Computed values

| formula | space group | system | theory | remark | result |
|---|---|---|---|---|---|
| Ti2Cd2TlCs3O8 | P-4, tetragonal | - | GGA-PBEsol | - | enthalpy of formation -1.99 eV per atom |
| Al3Cu2NiHfSc2 | Cm, monoclinic | - | r²SCAN | - | density of states within about 0.4 eV of the Fermi energy 0.493 states/eV per atom |
| (100) HfMg2O4 surface | C2/m, monoclinic | 5.3 Å film | mTASK | doubtful: the result may have an error that comes from the set-up or the analysis | calculated minimum direct energy gap 6.280 eV |
| BiTi7 | I4/mmm, tetragonal | neutral Ti-on-Bi antisite (TiBi), 32-atom cell, Bi-rich | HSE | doubtful: it includes the strain energy of another functional's geometry | ΔE_f 1.30 eV |